First-principles data

Compound	Case	Method	Remark	Bond cleavage energy at 0 K [eV]
gas-phase dissociation TiCl4(NCMe) → TiCl3(NCMe) + Cl	NCMe: acetonitrile	B2GP-PLYP-D3(BJ)//ωB97X-D3(BJ)	not checked against measurements	3.32